First-principles data

WMoGe4 in C2/m by HSE06 -> formation energy -0.06 eV/atom